First-principles data

DFT-LDA run on SnPbGe2Te6 (P312) (remark: without LO-TO splitting) finished: highest-frequency Γ mode without LO–TO splitting = 269 1/cm
r²SCAN run on rhombohedral CoPt2NiSi2 (R3m, No. 160) finished: minimum optical phonon frequency ω_min at the Γ point (imaginary modes negative) = 101.2 1/cm
HSE run on cubic ordered Cs0.5K0.5TaO3 (Fm-3m, No. 225) finished: density = 7.894 g cm⁻³, average nearest-neighbor distance = 2.191 angstrom, lattice parameter a = 8.093 angstrom, mean bond length at the K site for 12-fold coordination = 2.861 angstrom, mean bond length at the Cs site for 12-fold coordination = 2.861 angstrom
r²SCAN run on monoclinic Au2ZnSnSe3S (Cm, No. 8) finished: minimum optical phonon frequency ω_min at the Γ point (imaginary modes negative) = -44.08 1/cm
SevenNet-l3i5 (machine-learned potential) run on rhombohedral KRhF6 (R-3, No. 148) finished: minimum optical phonon frequency ω_min at the Γ point (imaginary modes negative) = 53.74 1/cm
HSE run on tetragonal Sr2Cu2HgO2Se2 (I4/mmm, No. 139) finished: calculated VBM–CBM gap = 0.00 eV
r²SCAN+D3(BJ) run on orthorhombic ordered SrTe0.25Se0.75 (Pmmm, No. 47) finished: minimum optical phonon frequency ω_min at the Γ point (imaginary modes negative) = 60.28 1/cm, average high-frequency dielectric constant = 4.910, direction-averaged n(0) = 2.216
HSE run on rhombohedral ordered AlAs0.75Sb0.25 (R3m, No. 160) finished: cell volume per atom = 24.5 Å³ per atom
MACE-MPA-0 (machine-learned potential) run on Ta6C5 (C2/m) finished: bulk modulus K = 300 GPa
vdW-DF3-opt2 run on monoclinic ordered Sn0.25Si0.5Ge0.25 (Cm, No. 8) finished: heat of formation = 0.09 eV atom⁻¹
r²SCAN+rVV10 run on TaCo3Al2 (P4/mmm) finished: cell volume per atom = 12.0 Å³ per atom
r²SCAN+D3(BJ) run on Rb2NaRhBr6 (P-3m1) finished: ε(0) = 6.4
r²SCAN run on tetragonal V3Cr (P4/mmm, No. 123) finished: cell volume per atom = 12.7 Å³ per atom
GGA-PBEsol run on rhombohedral ordered W0.5Mo0.5O3 (R3m, No. 160), pressurized to 2 GPa (remark: without LO-TO splitting) finished: highest-frequency Γ mode without LO–TO splitting = 1055 1/cm
rVV10 run on trigonal ordered MoS0.5Te1.5 (P-3m1, No. 164), ε_biax = -3% in the (0001) plane finished: minimum optical phonon frequency ω_min at the Γ point (imaginary modes negative) = 15.11 1/cm
r²SCAN+D3(BJ) run on ZrOHI (R-3m), on the lattice of ThOHI finished: calculated VBM–CBM gap = 2.78 eV
r²SCAN run on orthorhombic ordered In0.75Al0.25As (Amm2, No. 38) finished: cell volume per atom = 27.0 Å³ per atom
DFT-LDA run on tetragonal NbIr5Al4 (P4/mmm, No. 123) finished: density of states within about 0.2 eV of the Fermi energy = 0.204 states/eV per atom
HSE run on orthorhombic TaRhIrAl (Pmmm, No. 47) finished: heat of formation = -0.79 eV atom⁻¹
PET-MAD-S 1.6 (machine-learned potential) run on monoclinic Sr3Ag2PdZn3Ga3 (Cm, No. 8) finished: G_VRH = 22.46 GPa, Hill-averaged Young's modulus = 58.53 GPa, maximum zone-centre phonon frequency ω_max of the modelled cell = 208.0 1/cm, mixing enthalpy with respect to R3m SrPdZnGa and R3m SrAgZnGa = 4.761 meV atom⁻¹, Poisson's ratio (Voigt–Reuss–Hill average) = 0.303, longitudinal wave speed c_L in a polycrystal = 3.679 km s⁻¹
HSE run on tetragonal Ga2AlPAs2 (I-4m2, No. 119), pressurized to 1 GPa finished: calculated VBM–CBM gap = 2.13 eV
r²SCAN run on monoclinic SrAl4O7 (C2/c, No. 15), -1% [010] uniaxial strain finished: E(ε) − E(0) = 0.683 meV atom⁻¹, axial stress under uniaxial loading (tensile positive) = -1.687 GPa
GGA-PBEsol run on rhombohedral ZnIn2SnO6 (R3, No. 146), +2.4% [0001] uniaxial strain (remark: without LO-TO splitting) finished: highest-frequency Γ mode without LO–TO splitting = 602 1/cm
HISS run on In5N4As (Imm2) finished: density of states within about 0.2 eV of the Fermi energy = 0.046 states/eV per atom